Calculated properties

Task: estimate the r²SCAN result for Na3Cr3SnSe8 (R-3m, rhombohedral).
Answer: absolute local spin moment on Cr including SOC 2.95 Bohr magnetons and total spin magnetization with SOC 9.00 μB per formula unit

Task: estimate the r2SCAN+U result for Ra3Fe2AmO9 (P-3m1, trigonal).
Answer: absolute local spin moment on Fe including SOC 3.85 Bohr magnetons and absolute local spin moment on Am including SOC 3.23 Bohr magnetons

Q: What does r2SCAN+U+rVV10 give for K2InVI6 (R3)?
A: The absolute local spin moment on In including SOC is 0.26 Bohr magnetons and the absolute local spin moment on V including SOC is 2.70 Bohr magnetons.

Task: estimate the r²SCAN result for Fe6PdPt3 (P21/m, monoclinic).
Answer: absolute local spin moment on Pd including SOC 0.35 Bohr magnetons, absolute local spin moment on Pt including SOC 0.44 Bohr magnetons and total spin magnetization with SOC 20.07 μB per formula unit

Task: estimate the r2SCAN+U result for CsNpV2O8 (C2/m, monoclinic).
Answer: absolute local spin moment on Np including SOC 1.63 Bohr magnetons and total spin magnetization with SOC 1.88 μB per formula unit

Q: What does r2SCAN+rVV10 give for TlAmS2 (R-3m, rhombohedral)?
A: The absolute local spin moment on Am including SOC is 5.66 Bohr magnetons.

Q: What does r2SCAN+U give for Mn3Ti3Sn2O16 (Cm)?
A: The absolute local spin moment on Mn including SOC is 2.63 Bohr magnetons.

Q: What does r2SCAN+rVV10 give for RbCoNpSe3 (P21/m, monoclinic)?
A: The absolute local spin moment on Co including SOC is 2.14 Bohr magnetons and the total spin magnetization with SOC is 0.20 μB per formula unit.

Task: estimate the r²SCAN result for Na2CrPuS4 (P2/m).
Answer: absolute local spin moment on Cr including SOC 3.10 Bohr magnetons and absolute local spin moment on Pu including SOC 4.36 Bohr magnetons

Q: What does r²SCAN give for V2WPt5 (Pbam)?
A: The absolute local spin moment on V including SOC is 1.42 Bohr magnetons.

Q: What does r2SCAN+rVV10 give for LiInUSe3 (P21/m, monoclinic)?
A: The absolute local spin moment on U including SOC is 1.85 Bohr magnetons.

Q: What does r²SCAN give for PuAlSiH (P-6m2, hexagonal)?
A: The absolute local spin moment on Pu including SOC is 4.38 Bohr magnetons.

Task: estimate the r²SCAN result for La2CoPt (Amm2, orthorhombic).
Answer: absolute local spin moment on Co including SOC 1.38 Bohr magnetons

Task: estimate the r2SCAN+rVV10 result for Cs3Ac3PaS8 (R-3m, rhombohedral).
Answer: absolute local spin moment on Pa including SOC 0.84 Bohr magnetons and total spin magnetization with SOC 0.93 μB per formula unit

Task: estimate the r2SCAN+rVV10 result for RbAgCrTe3 (P21/m, monoclinic).
Answer: absolute local spin moment on Cr including SOC 3.11 Bohr magnetons, absolute local spin moment on Te including SOC 0.13 Bohr magnetons and total spin magnetization with SOC 2.70 μB per formula unit

Task: estimate the r²SCAN result for CoPt2Sn4 (R-3m, rhombohedral).
Answer: absolute local spin moment on Co including SOC 1.54 Bohr magnetons